Q: What does rev-vdW-DF2 give for an ordered monolayer of the alkyne C6H10 (R-C≡CH → RCC* + ½ H2, R = butyl) on bare Mo(110) (3.58 molecules per nm², 1 per cell) (remark: this kind of calculation missed its lab check)?
A: The monolayer thickness (from the uncoated surface's top atom to the molecules', not counting H) is 5.4 Å.

Q: What does rev-vdW-DF2 give for an ordered monolayer of the phosphonic acid C4H11O3P (R-PO(OH)2 → RPO3H* + H*, R = butyl, H* on a surface anion) on bare monoclinic HfO2(-111) (2.29 molecules per nm², 1 per cell) (remark: this kind of calculation missed its lab check; protons moved, so the layer isn't quite the equation's product)?
A: The monolayer thickness (from the uncoated surface's top atom to the molecules', not counting H) is 3.6 Å.

Q: What does rev-vdW-DF2 give for an ordered monolayer of the aminosilane C10H17NSi (O-H* + R-SiMe2(NMe2) → O-SiMe2R* + HNMe2, R = phenyl) on hydroxylated α-Al2O3(0001), with 15.3 bridging OH per nm² (3.41 molecules per nm², 2 per cell) (remark: this kind of calculation missed its lab check; includes a rearrangement of the surface)?
A: The monolayer thickness (from the uncoated surface's top atom to the molecules', not counting H) is 6.1 Å.